* monoclinic ReMoPAs3 [Cm]: DFT-PBEsol computed band gap 0.00 eV
* trigonal MgAl2SnO6 [P-3m1]: HSE06+D3 computed band gap 1.65 eV